Q: What does r2SCAN+rVV10 give for In15GaBi4 (P4/mmm)?
A: The Ga 4p electron count per atom (filled states) is 1.7, the centre of gravity of the occupied Ga 4p states with respect to the Fermi energy is -3.65 eV, the Bi 6s electron count per atom (filled states) is 1.8, the centre of gravity of the occupied Bi 6s states with respect to the Fermi energy is -10.59 eV, the Bi 6p electron count per atom (filled states) is 3.0 and the centre of gravity of the occupied Bi 6p states with respect to the Fermi energy is -2.85 eV.

Task: estimate the r2SCAN+rVV10 result for RbCrSnS4 (Pm).
Answer: average spin moment m_s per Cr site including the moments it induces 3 μB